First-principles data

FePdPt2 in P4/mmm, #123, -1.5% uniaxial strain along [110] / LDA / density of states within about 0.2 eV of the Fermi level 1.212 states/eV per atom / largest spin moment on one atom 3.073 μB
AsPd5Pt in P4/mmm, #123 / SCAN / density of states within about 0.2 eV of the Fermi level 0.596 states/eV per atom